DFT results

rutile GeO2 in P42/mnm, vacancy of Ge, charge 0, spin 1, about Cs symmetry, nucleus: Ge with 6 O at 1.73 to 2.17 Å, 2.96 Å from the atom with the most spin by PBEsol on HSE06 geometries (remark: a lower, rearranged state exists; the state is in doubt; the ground state is unsure; the isotropic part lacks core polarization) => isotropic hyperfine coupling A_iso of the ⁷³Ge nucleus 4.31 MHz, uniaxial part (A∥ − A_iso)/2 of the Ge-73 hyperfine tensor -0.46 MHz
gas-phase dissociative ionization e⁻ + GaMe(PH3) → Ga(PH3)⁺ + CH3 + 2 e⁻ by PBE0-D3(BJ)//ωB97X-D3(BJ) (remark: not checked against measurements) => thermochemical reaction threshold ΔE(0 K) 7.85 eV
free-standing (111) slab of polar orthorhombic (Pca21) Hf0.5Zr0.5O2 with 5 cation layers, polar axis along c, alternating Hf and Zr planes, 4 H2O adsorbed per 45 Å² surface cell on each side by LDA on r2SCAN+rVV10 geometries (remark: not checked against measurements) => polymorph energy of the bulk from which the slab was cut, measured from the monoclinic (P21/c) bulk 43.3 meV per cation
gas-phase reaction SiH3Cl + HF → SiH3F + HCl by ωB97M-V//PBE0-D3(BJ) (remark: not checked against measurements; the barrier from the reactants' complex may be much higher) => apparent enthalpy barrier of the single step at 298 K, relative to infinitely separated reactants 101.8 kJ/mol, Gibbs free energy of activation at 298 K and 1 bar (one step, relative to separated reactants) 139 kJ/mol, Gibbs free energy of activation at 500 K and 1 bar (one step, relative to separated reactants) 164 kJ/mol, Gibbs free energy of activation at 700 K and 1 bar (one step, relative to separated reactants) 190 kJ/mol
gas-phase reaction Al(CH2CHCH2)(CH3)2 → Al(CH2CHCH2)(CH3) + CH3 by rev-vdW-DF2//PBE0-D3(BJ) (remark: not checked against measurements) => enthalpy of reaction at 298 K 311.9 kJ/mol
2H-MoTe2 in P63/mmc, P on Mo's site by HSE06 (remark: this method missed its lab check) => highest stable charge state 1 e
clean α-Al2O3(0001) surface, reaction Hf(NEtMe)4 → Hf(NEtMe)3* + NEtMe* (dissociative adsorption), slab model with a 1.37 nm² lateral cell by r2SCAN+rVV10 (remark: not checked against measurements) => adsorption energy prior to reaction, negative for binding -6.22 eV, reaction energy with the separated reactants as the zero of energy, to the product -5.75 eV, E_rxn at the most stable site found (product vs. separated reactants) -6.16 eV
gaseous SiH3(NC4H8), name: (pyrrolidino)silane by ωB97X-D3(BJ) => distance between the central Si atom and a coordinating H atom 1.496 Å, Si-N internuclear distance 1.713 Å, smallest angle between two Si–H bonds at the same Si atom 107 degrees, ∠(H–Si–H)_max 111 degrees, smallest angle between Si–H and Si–N bonds at the same Si atom 108 degrees, widest angle at silicon between Si–H and Si–N bonds 115 degrees
Ir in Fm-3m, Ar on Ir's site at the 1/2⟨110⟩ edge dislocation, Burgers vector 1/2⟨110⟩, line along ⟨112⟩, glide plane (111), one defect per 9.4 Å of line by GGA-PBEsol => nearest-neighbor distance of Ar at the dislocation core 2.61 Å, Löwdin Q(Ar), core site 0.24 e, separation between the most favourable binding site and the centre of the dislocation core 2.0 Å, excess Voronoi cell volume at its preferred segregation site in the solute-free core 6.9 %
Ti(CH3)Cl3 adsorbed on Si-terminated C54-TiSi2(111) by rev-vdW-DF2 (remark: this method missed its lab check on binding energies; some starts fell apart, so it may be short-lived) => free energy of adsorption with harmonic vibrational contributions at 200 °C and 10 Pa 0.31 eV, free energy of adsorption with harmonic vibrational contributions at 300 °C and 10 Pa 0.58 eV, free energy of adsorption with harmonic vibrational contributions at 400 °C and 10 Pa 0.86 eV
individual Cu adatom on Ru(0001) in the presence of 0.25 ML of coadsorbed C by r2SCAN+rVV10 (remark: the added element's arrangement is assumed) => minimum adatom–Ru distance at the TS of the lowest-barrier hop 2.43 Å, zTS − z_top(clean) for the lowest-barrier hop 0.99 Å, q_Bader at the saddle point of the easiest hop 0.25 e, size of the adatom's Hirshfeld spin moment at the activated state of the easiest hop 0.00 μ_B
monoclinic zirconium(IV) oxide, In hopping between interstitial positions, path: the lowest for long-range travel within one plane, charge +1 by r²SCAN (remark: a rival form or path lies close; not checked against measurements) => diffusion barrier at -1.5% volume change under isotropic (hydrostatic) strain 2.182 eV, diffusion barrier at +1.5% volume change under isotropic (hydrostatic) strain 2.031 eV, diffusion barrier at -2% equibiaxial strain in the (001) plane 1.925 eV, diffusion barrier at +2% equibiaxial strain in the (001) plane 2.181 eV, diffusion barrier under uniaxial [100] loading, strain -1% 2.054 eV, diffusion barrier under uniaxial [100] loading, strain +1% 2.146 eV